{"formula": "(11-20) CaPdZnGa surface", "sg": "R3m", "case": "4.3 Å thin film", "xc": "DFT (PBEsol)", "surface energy σ [J/m2]": 1.0}
{"formula": "RuRhZnSn", "sg": "F-43m", "case": "point defect Ag(Zn), site fraction 1/8", "xc": "hybrid DFT (HSE06)", "substitution energy E_sub [eV]": 1.7}